Simulation summary

Crystal	Symmetry	Case	Method	Result
N2 Sc1 Ti2(010)	Immm	t$_{film}$ = 4.1 Å	PBEsol+DMFT	largest lasting moment of a d shell in the paramagnet 0.167 μB; largest instantaneous moment of a d shell 1.493 μB; mass enhancement of the quasiparticles 1.207
cubic K2ScRuO6	#225	Rb substituting for K, 1 in 8	PBEsol+DMFT	largest lasting moment of a d shell in the paramagnet 0.364 μB; largest instantaneous moment of a d shell 1.735 μB
Co5 Cr2 V1	I4/mmm	-	PBEsol+DMFT	largest lasting moment of a d shell in the paramagnet 0.496 μB; largest instantaneous moment of a d shell 2.072 μB; mass enhancement of the quasiparticles 1.499
Fe1 Pt2 Ta1	P4/mmm	Zn$_{\mathrm{Fe}}$, 1-in-8 replacement	PBEsol+DMFT	largest lasting moment of a d shell in the paramagnet 0.734 μB; largest instantaneous moment of a d shell 1.919 μB
Hf1 Ni1 P1	P$\bar{6}$m2	-	PBEsol+DMFT	largest lasting moment of a d shell in the paramagnet 0.034 μB; largest instantaneous moment of a d shell 0.984 μB
Co8 Ge1	I4/mmm	-	PBEsol+DMFT	largest lasting moment of a d shell in the paramagnet 0.753 μB; largest instantaneous moment of a d shell 1.593 μB
Sc2FePt	P4/mmm	-	PBEsol+DMFT	largest lasting moment of a d shell in the paramagnet 0.196 μB; largest instantaneous moment of a d shell 1.651 μB; mass enhancement of the quasiparticles 1.157
Mn1 N3 Sr1 Zr1	-	thin (110)-oriented layer, about 9 Å thick, orientation given in the ordered crystal's axes, with lead in place of the outermost strontium	PBEsol+DMFT	largest lasting moment of a d shell in the paramagnet 2.982 μB; largest instantaneous moment of a d shell 3.305 μB
Cr1 Se4 Sn1 Zn1	Imma	Sb$_{\mathrm{Sn}}$, 1-in-4 replacement	PBEsol+DMFT	largest lasting moment of a d shell in the paramagnet 3.630 μB; largest instantaneous moment of a d shell 3.801 μB
Cr3Si-type Nb$_{3}$Pt	-	Ni$_{\mathrm{Pt}}$, 1-in-8 replacement	PBEsol+DMFT	largest lasting moment of a d shell in the paramagnet 0.161 μB; largest instantaneous moment of a d shell 1.741 μB
Cl6 Cs2 Cu1 Mn1(100)	I4/mmm	t$_{film}$ = 7.2 Å	PBEsol+DMFT	largest lasting moment of a d shell in the paramagnet 4.114 μB; largest instantaneous moment of a d shell 4.191 μB
Al3 Fe1 Sc12	P4/mmm	Fe$_{\mathrm{Sc}}^{×}$ (site 2 of 5), supercell of 32 atoms	PBEsol+DMFT	largest lasting moment of a d shell in the paramagnet 2.053 μB; largest instantaneous moment of a d shell 2.477 μB
C6 Mo1 Si2 Ta3	P3m1	Si$_{\mathrm{Mo}}^{×}$, supercell of 48 atoms	PBEsol+DMFT	largest lasting moment of a d shell in the paramagnet 0.220 μB; largest instantaneous moment of a d shell 1.747 μB
Sr3Fe2GaO9	P-3m1	neutral Sr vacancy (site 1 of 2), 45-atom cell	PBEsol+DMFT	largest lasting moment of a d shell in the paramagnet 3.075 μB; largest instantaneous moment of a d shell 3.322 μB
Heusler NbCo$_{2}$Al	-	Na$_{\mathrm{Nb}}$, 1-in-8 replacement	PBEsol+DMFT	largest lasting moment of a d shell in the paramagnet 0.567 μB; largest instantaneous moment of a d shell 1.707 μB
Fe2 S2 Tl1	I4/mmm	-	PBEsol+DMFT	largest lasting moment of a d shell in the paramagnet 0.188 μB; largest instantaneous moment of a d shell 1.793 μB; mass enhancement of the quasiparticles 1.325